First-principles data

formula  symmetry  functional  remark  energy of mixing from ScZn2 and AgZn2 in the P63/mmc structure [meV/atom]
Sc3AgZn8  P3m1, #156  HSE03  doubtful  -28.85